formula & functional & remark & result \\
\hline
Al(C$_{2}$H$_{5}$)I$_{2}$ adsorbed on Al/Cu-terminated θ-CuAl$_{2}$(101) & rev-vdW-DF2 & some starts fell apart, so it may be short-lived & zero-point energy change on adsorption 0 eV; net Bader charge on the adsorbate -0.18 e; work function change on adsorption (one adsorbate per 1.41 nm²) -0.05 eV; highest harmonic wavenumber of the adsorbate 2981 cm-1 \\
Al(CH$_{3}$O)I$_{2}$* on Al-terminated D0₂₃ (tI16) ZrAl$_{3}$(110) & rev-vdW-DF2 & - & zero-point energy change on adsorption 0.02 eV; net Bader charge on the adsorbate -1.18 e; work function change on adsorption (one adsorbate per 1.47 nm²) 0.05 eV; highest harmonic wavenumber of the adsorbate 3013 cm-1 \\